Computed values

HSE06 on r²SCAN geometries gives an O atom (bonded to 2 In, 1 Ga and 1 Zn; 2.90 Å from the defect) at an O vacancy (charge +2; the missing O was bonded to 3 In and 1 Zn; nearest metals In at 2.2 Å, In at 2.3 Å, In at 2.6 Å, Zn at 2.7 Å and Ga at 3.1 Å) in non-crystalline InGaZnO4 formed by cooling at 3 kelvin per picosecond (remark: such values missed their lab check; a learned potential made the glass) a NQCC C_Q for ¹⁷O of 2.15 MHz.